Simulation summary

TPSS gives monoclinic ordered RbAuSe<sub>0.5</sub>S<sub>2.5</sub> (C2, no. 5) (remark: doubtful) a m<sub>h</sub>* (harmonic average over directions) of 1.725 mₑ.
r²SCAN predicts that monoclinic Ba<sub>2</sub>Sr<sub>4</sub>N<sub>3</sub>H<sub>3</sub> (C2/m, no. 12) (biaxially strained by +1.5% in the (010) plane) (remark: doubtful) has a m<sub>h</sub>* (harmonic average over directions) of 2.169 mₑ.
r2SCAN+D3(BJ) predicts that triclinic C<sub>12</sub>H<sub>12</sub>N<sub>2</sub>Te<sub>2</sub> (P-1, no. 2) (remark: doubtful: the cell may not be fully relaxed) has a m<sub>h</sub>* (harmonic average over directions) of 1.267 mₑ.
r²SCAN predicts that CO2 (Pbcn) (at 1.5 GPa) (remark: doubtful) has a m<sub>h</sub>* (harmonic average over directions) of 2.841 mₑ.
GGA-PBEsol gives pseudobrookite Sc<sub>2</sub>TiO<sub>5</sub> (+2.4% (001) biaxial strain, out-of-plane dimension fixed) (remark: doubtful) a m<sub>h</sub>* (harmonic average over directions) of 1.444 mₑ.
GGA-PBEsol predicts that Nb2Co2GaAs (I-42d) has a m<sub>h</sub>* (harmonic average over directions) of 0.387 mₑ.
GGA-PBEsol gives orthorhombic TiSSe (I2<sub>1</sub>2<sub>1</sub>2<sub>1</sub>, no. 24) (uniaxial [010] strain of +2%) a m<sub>h</sub>* (harmonic average over directions) of 0.792 mₑ, an E<sub>strain</sub> of 0.235 meV/atom and a σ (uniaxial, tension positive) of 0.298 GPa.
LDA gives C6Al2Cl10N2S4 (P-1) (at 1 GPa) a m<sub>h</sub>* (harmonic average over directions) of 2.442 mₑ.
rVV10 predicts that triclinic C<sub>10</sub>H<sub>8</sub>ClP<sub>3</sub> (P-1, no. 2) has a m<sub>h</sub>* (harmonic average over directions) of 1.848 mₑ.
mBJ predicts that rhombohedral Sn<sub>2</sub>AlTaO<sub>6</sub> (R-3, no. 148) has a m<sub>h</sub>* (harmonic average over directions) of 0.486 mₑ.
LAK predicts that tetragonal CSe<sub>2</sub> (P4<sub>2</sub>/mnm, no. 136) has a m<sub>h</sub>* (harmonic average over directions) of 1.545 mₑ.
LDA gives tetragonal Ca<sub>2</sub>B<sub>2</sub>SiO<sub>7</sub> (P-42<sub>1</sub>m, no. 113) (ε = +2% along [100], all other strain components zero) (remark: doubtful) a m<sub>h</sub>* (harmonic average over directions) of 5.896 mₑ.
HSEsol predicts that rhombohedral LiLa<sub>2</sub>FeO<sub>6</sub> (R-3, no. 148) (-3% (11-20) biaxial strain, out-of-plane dimension fixed) (remark: not the ground state) has a m<sub>h</sub>* (harmonic average over directions) of 1.268 mₑ and a highest spin magnetic moment among all atomic sites of 2.619 Bohr magnetons.
LAK gives LaSn2NbO6 (R-3) a m<sub>h</sub>* (harmonic average over directions) of 0.697 mₑ.
GGA-PBEsol predicts that tetragonal ZrSnSe<sub>2</sub>S<sub>2</sub> (P-4, no. 81) (biaxially strained by +1.6% in the (110) plane) (remark: doubtful) has a m<sub>h</sub>* (harmonic average over directions) of 1.336 mₑ.
GGA-PBEsol predicts that Ba2YNbO6 (Fm-3m) (+2.4% biaxial strain in the (001) plane) (remark: doubtful) has a m<sub>h</sub>* (harmonic average over directions) of 1.442 mₑ.
HSE06+D3 predicts that triclinic C<sub>4</sub>H<sub>8</sub>N<sub>2</sub>O<sub>2</sub>Se (P-1, no. 2) (biaxially strained by -1% in the (010) plane) (remark: doubtful: the cell may not be fully relaxed) has a m<sub>h</sub>* (harmonic average over directions) of 3.573 mₑ.
GGA-PBEsol predicts that rhombohedral Mg<sub>5</sub>ZnSSe<sub>5</sub> (R3, no. 146) has a m<sub>h</sub>* (harmonic average over directions) of 0.560 mₑ, an arithmetic mean of the Voigt and Reuss shear moduli of 16.38 GPa, a Young's modulus E in the Hill approximation of 44.44 GPa, an elastic constant C<sub>11</sub> of 76.21 GPa and an elastic constant C<sub>12</sub> of 44.18 GPa.
rVV10 gives C5H8Te3 (C2/c) a m<sub>h</sub>* (harmonic average over directions) of 1.022 mₑ.
GGA-PBEsol gives monoclinic CdAsP (C2, no. 5) (keeping the CdSbP lattice) (remark: doubtful: the gap is so narrow that the bands may be inverted) a m<sub>h</sub>* (harmonic average over directions) of 0.646 mₑ.
GGA-PBEsol gives tetragonal Hf<sub>4</sub>N<sub>2</sub>O<sub>5</sub> (I4cm, no. 108) a m<sub>h</sub>* (harmonic average over directions) of 1.706 mₑ, an arithmetic mean of the Voigt and Reuss shear moduli of 119.2 GPa, a Young's modulus E in the Hill approximation of 306.2 GPa, an elastic constant C<sub>11</sub> of 452.5 GPa, an elastic constant C<sub>12</sub> of 137.9 GPa and an elastic constant C<sub>13</sub> of 128.7 GPa.
LMBJ predicts that monoclinic Hg<sub>2</sub>TlAlCl<sub>4</sub> (Cm, no. 8) has a m<sub>h</sub>* (harmonic average over directions) of 0.212 mₑ.
GGA-PBEsol predicts that orthorhombic BaSnZr<sub>2</sub>O<sub>6</sub> (Amm2, no. 38) (remark: doubtful) has a m<sub>h</sub>* (harmonic average over directions) of 2.793 mₑ.
LDA gives InSH (Pm) (+2% uniaxial strain along [001]) a m<sub>h</sub>* (harmonic average over directions) of 2.323 mₑ.